formula  system  functional  remark  initial-state In 1s core-level shift (CLS) from the mean In binding energy in the defect-free film [eV]  initial-state In 1s core-level shift (CLS) from the same atom's binding energy in the pristine structure [eV]
amorphous InGaZnO4 (cooled at 3 K/ps)  In atom (bonded to 5 O; 3.44 Å from the defect) at an O vacancy holding two H (charge 0; as two H on metals; the missing O was bonded to 3 In and 1 Zn; nearest metals Zn at 1.9 Å, In at 2.2 Å, In at 2.2 Å, In at 2.3 Å and Ga at 3.1 Å)  r2SCAN  not checked against measurements; a learned potential made the glass; with the core hole its sign may differ  -0.04  0.00